A surface O atom (bonded to H and Hf, and to Zr of the adsorbate; accepting an H bond from O, donating an H bond to O; 0.2 Å below the adsorbate-free surface's top heavy atom) beside reacted Zr(NMe2)4 (turned into C8H26N4Zr (with H2 from the slab, on O)) on hydroxylated m-HfO2(-111) surface with terminal OH, bridging OH and H2O coverages of 2.3, 2.3 and 2.3 nm⁻² (surface concentration Γ = 0.76 nm⁻²) was studied in PBEsol ΔSCF on r2SCAN+rVV10 geometries (remark: its lab check passed, but had no case like this; other products may be lower), where its core-level O 1s binding energy (from the vacuum level of the adsorbate-free surface, calibrated to one measured line) equals 536.34 eV and its core-level O 1s binding-energy shift (relative to the substrate's own line) equals 1.45 eV.

Within PBEsol ΔSCF on r2SCAN+rVV10 geometries, an O atom (in C8H24N4O3Ta; bonded to 2 O) of the adsorbed product of the step O-Ta(NMe2)4* + O3 → O-Ta(NMe2)3(NMeCH2-OOOH)* (earlier: Ta(NMe2)5 binds at O-H and loses NMe2 as HNMe2) on hydroxylated α-cristobalite SiO2(101) (single silanols, 4.9 OH/nm²) (surface concentration Γ = 0.61 nm⁻²) (remark: its lab check passed, but had no case like this; the product may have lower forms; less sure, as electrons probably drifted into a level that the hole pulls down) is found to have a core-level O 1s binding energy (from the vacuum level of the adsorbate-free surface, calibrated to one measured line) of 539.88 eV and a core-level O 1s binding-energy shift (relative to the substrate's own line) of 1.93 eV.